Simulation summary

crystal & space group & case & method & remark & orbital MR (B ⊥ I, Bλ = 100 T nm, three-axis average) [%] & orbital MR (B ⊥ I, Bλ = 1000 T nm, three-axis average) [%] & orbital contribution to the longitudinal magnetoresistance at Bλ = 100 T nm, averaged over x, y and z [%] & orbital contribution to the longitudinal magnetoresistance at Bλ = 1000 T nm, averaged over x, y and z [%] \\
\hline
NaTl-type LiZn & Fd-3m & r2SCAN structure & r²SCAN + Boltzmann transport with a constant mean free path & not checked against measurements & 0.44 & 17 & 0.29 & 9.0 \\
ZrNiAl-type LaPdSn & - & geometry optimized at the r²SCAN level & HSE06 + Boltzmann transport with a constant mean free path & not checked against measurements & 0.96 & 54 & 0.12 & 2.4 \\